Simulation summary

At the BEEF-vdW level, Co2NiAl (#225) (ε_[111] = -0.8%, uniaxial) shows a magnetic moment per atom of 0.66 μ_B/atom.

According to DFT-HSE06, Pt8GaGe2 (#71) has a calculated bandgap energy of 0.00 eV.